1. Cs3K2AuSb2 (R-3m), +2.4% biaxial strain in the (0001) plane, other dimensions held: RS-DDH computed minimum direct band gap 2.010 eV
2. W3Mo5 (P4/mmm): DFT (LDA) computed band gap 0.0 eV
3. HgCuZr2 (P4/mmm): PET-OMat-S (machine-learned potential) formation energy per atom -0.1 eV per atom
4. AlCoTa (Imma): DFT (LDA) electronic DOS in a window of about ±0.2 eV centered on the Fermi energy 1.175 states/eV per atom
5. SnAg2BaS4 (I222), -3.6% axial strain along [010] at fixed cross-section: DFT (r2SCAN) E_strained − E_unstrained 5.467 meV atom⁻¹, applied uniaxial stress (σ > 0 for tension) -2.051 GPa
6. Al2CuPtAg2 (C2): DFT (PBEsol) (remark: doubtful: the cells may differ in a second way, such as a distortion that only some of them made, so their differences needn't come from the stated change) cell volume per atom 15 Å^3/atom
7. CuF3 (copper(III) fluoride) (P6322), (10-10)-plane biaxial strain: -3%: PET-MAD-S 1.6 (machine-learned potential) (remark: without LO-TO splitting) highest-frequency Γ mode without LO–TO splitting 560 cm-1
8. Rb2KCsBr4F4 (Amm2): r2SCAN+D4 cell volume per atom 27 Å^3/atom
9. MgNiO2 (P4/mmm): HSE12s computed band gap 4.7 eV
10. AlBiCu2OSe3 (P1): hybrid DFT (HSE06) computed minimum direct band gap 1.746 eV, hole effective mass mh* harmonically averaged over directions 1.039 m_e
11. Co4PtNi (P6/mmm), at 12 GPa: hybrid DFT (HSE06) electronic DOS in a window of about ±0.2 eV centered on the Fermi energy 0.317 states/eV per atom, spin polarization around the Fermi energy -35.51 %, largest atomic spin magnetic moment 2.211 μ_B
12. TiHf4Sc (Amm2): DFT (PBEsol) K0 103 GPa
13. CaSiTeO6 (P-6c2): DD-r2SCANH computed minimum direct band gap 7.409 eV
14. Mg2BeO3 (Cc): hybrid DFT (HSE06) cell volume per atom 10 Å^3/atom
15. In2Mn (P4/mmm): PET-OMat-S (machine-learned potential) cell volume per atom 20 Å^3/atom
16. RhTi (Cmcm), in the VRh lattice: hybrid DFT (HSE06) electronic DOS in a window of about ±0.4 eV centered on the Fermi energy 0.555 states/eV per atom
17. AlIn2As3 (Cmc21): PET-OMAD-S (machine-learned potential) κl,avg (300 K) 10.33 W/(m·K), isotopically pure lattice thermal conductivity κ_pure at room temperature, averaged over x, y and z 10.34 W/(m·K)
18. Y3AsS2 (P-3m1): DFT (r2SCAN) out-of-plane (c-axis) ρλ product 18.73 10⁻¹⁶ Ω m²
19. ZnS (zinc sulfide) (P3m1), shear strain of +3.6% between the [0001] and [1-100] directions: MACE-MPA-0 (machine-learned potential) E_strained − E_unstrained 2.158 meV atom⁻¹, shearing stress (τ) 0.952 GPa
20. Mg2ZnHg3Se3Te3 (Cm): DFT (r2SCAN) lowest q = 0 optical phonon frequency ν_opt (minus sign if imaginary) 26.39 cm-1
21. PbScMg2 (P4/mmm), in the Mg2ScSn lattice: PET-OMAD-S (machine-learned potential) (remark: without LO-TO splitting) highest-frequency Γ mode without LO–TO splitting 260 cm-1
22. NbZrHf2N4 (P3m1): rev-vdW-DF2 (remark: doubtful: it includes the strain energy of another functional's geometry) formation energy per atom -1.9 eV per atom
23. nine-layer rhombohedral barium ruthenate: hybrid DFT (HSE06) (remark: doubtful: the average over energy may be far from the value at the Fermi level itself, and can even change the other way) electronic DOS in a window of about ±0.4 eV centered on the Fermi energy 0.355 states/eV per atom
24. Hg2Zn2SeTe3 (P3m1), (10-10)-plane biaxial strain: -1.6%: hybrid DFT (HSE06) computed band gap 0.4 eV